[scalar-relativistic ωB97M-V] isolated Br⁰–Hf⁰ atom pair, lowest electronic state found, head-on collision, vs. center-of-mass energy (remark: not checked against measurements; lacks spin-orbit coupling, which matters here): r_min at 1 eV = 1.866 Å, r_min at 3 eV = 1.802 Å, r_min at 10 eV = 1.654 Å, r_min at 30 eV = 1.444 Å, r_min at 100 eV = 1.164 Å